First-principles data

## CrFe5Ir2N2 (I4/mmm, no. 139)
DFT (LDA) results
remark: doubtful: it includes the strain energy of another functional's geometry
energy of mixing from Cr3IrN and Fe3IrN in the Pm-3m structure: 0.731 meV/atom